Computed values

compound  symmetry  case  observed  method  result
B20 CoSi  P213, No. 198  +1.5% (111) biaxial strain, out-of-plane dimension fixed  -  DFT (PBE)  lowest optical phonon frequency at Γ (imaginary shown as negative) 168.8 cm⁻¹
wurtzite LiBr  -  -  LiBr (Fm-3m): electronic permittivity = 3.2 (table mostly at 300 K); LiBr (cubic, Fm-3m): refractive index = 1.784 (at 589 nm)  DFT (PBE)  lowest optical phonon frequency at Γ (imaginary shown as negative) 45.70 cm⁻¹; ⟨ε∞⟩ 2.745; long-wavelength index of refraction (isotropic average) 1.657; refractive index difference ne − no 0.012